{"formula": "tetragonal Sr₂Li₂SSeF₂", "sg": "P4mm", "xc": "PBEsol", "remark": "doubtful", "directionally averaged hole effective mass (harmonic mean) [m_e]": 0.798}
{"formula": "monoclinic B₄N₃P", "sg": "Cm", "xc": "PBEsol", "directionally averaged hole effective mass (harmonic mean) [m_e]": 0.309, "VRH shear modulus G [GPa]": 266.0, "isotropic Young's modulus in the Voigt–Reuss–Hill (VRH) scheme [GPa]": 610.8, "Poisson's ratio (Hill)": 0.148, "estimated Vickers hardness (empirical correlation) [GPa]": 40.16}
{"formula": "trigonal SrMg₂AsP", "sg": "P3̄m1", "case": "2/2 SL", "xc": "r²SCAN", "directionally averaged hole effective mass (harmonic mean) [m_e]": 0.364}
{"formula": "hexagonal TiSi₂C₃", "sg": "P6₃mc", "xc": "r²SCAN", "directionally averaged hole effective mass (harmonic mean) [m_e]": 0.703}
{"formula": "AuP2", "sg": "P21/c", "xc": "PBEsol", "remark": "doubtful: the gap is so narrow that the bands may be inverted", "directionally averaged hole effective mass (harmonic mean) [m_e]": 0.503}
{"formula": "rhombohedral CdMg₃STe₃", "sg": "R3m", "xc": "MS0", "directionally averaged hole effective mass (harmonic mean) [m_e]": 0.432}
{"formula": "hexagonal KInO₂", "sg": "P6₃/mmc", "xc": "AM05", "remark": "doubtful", "directionally averaged hole effective mass (harmonic mean) [m_e]": 1.730}
{"formula": "triclinic La₄Al₃GaO₁₂", "sg": "P1̄", "xc": "r²SCAN", "remark": "doubtful", "directionally averaged hole effective mass (harmonic mean) [m_e]": 1.564}
{"formula": "hexagonal LiSrSb", "sg": "P6₃/mmc", "xc": "PBEsol", "directionally averaged hole effective mass (harmonic mean) [m_e]": 0.176, "VRH shear modulus G [GPa]": 29.34, "isotropic Young's modulus in the Voigt–Reuss–Hill (VRH) scheme [GPa]": 69.11, "elastic tensor component C11 [GPa]": 84.46, "elastic tensor component C12 [GPa]": 15.22}
{"formula": "orthorhombic Cd₄HgTe₅", "sg": "Imm2", "xc": "PBEsol", "directionally averaged hole effective mass (harmonic mean) [m_e]": 0.081, "VRH shear modulus G [GPa]": 14.16, "isotropic Young's modulus in the Voigt–Reuss–Hill (VRH) scheme [GPa]": 38.14, "Poisson's ratio (Hill)": 0.347, "longitudinal sound velocity v_l (polycrystalline) [km/s]": 3.107}
{"formula": "tetragonal NaK₂F₃", "sg": "I4/mmm", "xc": "r²SCAN", "remark": "doubtful", "directionally averaged hole effective mass (harmonic mean) [m_e]": 4.052}
{"formula": "trigonal RbAlGeBr₆", "sg": "P312", "xc": "LAK", "remark": "doubtful", "directionally averaged hole effective mass (harmonic mean) [m_e]": 3.812}
{"formula": "YHSSe", "sg": "P21/m", "xc": "PBEsol", "directionally averaged hole effective mass (harmonic mean) [m_e]": 0.507, "max. Γ phonon freq. (computed cell) [cm^-1]": 2551}
{"formula": "AgHgPO4", "sg": "Pc", "xc": "LDA", "remark": "doubtful", "directionally averaged hole effective mass (harmonic mean) [m_e]": 3.174}
{"formula": "tetragonal YScGa₂O₄Se₂", "sg": "I4mm", "xc": "TASK", "directionally averaged hole effective mass (harmonic mean) [m_e]": 0.726}
{"formula": "cubic Sr₆HfO₈", "sg": "Fm3̄m", "xc": "PBEsol", "remark": "doubtful", "directionally averaged hole effective mass (harmonic mean) [m_e]": 1.320}